Simulation summary

- monoclinic Cs2N2F (No. 12): r2SCAN magnetization M 0.0 μB/atom